DFT results

SnN$_2$S$_2$ [C2/m] by r2SCAN+rVV10 shifted to the HSE06 gap => refractive index at 589 nm (nearly perpendicular to the ab plane) 2.17, refractive index at 589 nm (along b) 2.36, refractive index at 589 nm (at 7° from a) 2.39